First-principles data

compound & system & method & remark & result \\
\hline
Ru(0001), with a quarter layer of O in hcp hollows (2×2) & surface Ru atom (bonded to 9 Ru, and to P of the adsorbate; 1.2 Å below the adsorbate-free surface's top heavy atom) beside intact adsorbed PH3, coverage 0.99 per nm² & RPBE ΔSCF on r²SCAN+rVV10 geometries & its lab check passed, but had no case like this; at best metastable, as a reacted form is lower & ruthenium 3d5/2 electron binding energy below the Fermi level after calibration against a single experimental peak 279.67 eV; E$_{B}$(Ru 3d5/2) − E$_{B}$(substrate Ru 3d5/2) -0.33 eV \\
pristine RuAl(110) & surface Ru atom (bonded to 6 Al and 4 Ru, and to N of the adsorbate; 0.2 Å above the adsorbate-free surface's top heavy atom) beside intact adsorbed tBuNH2, adsorbate coverage of 1.00 per nm² & PBEsol ΔSCF on r²SCAN+rVV10 geometries & its lab check passed, but had no case like this; its calibration, in a metal, may not carry over & ruthenium 3d5/2 electron binding energy below the Fermi level after calibration against a single experimental peak 278.88 eV \\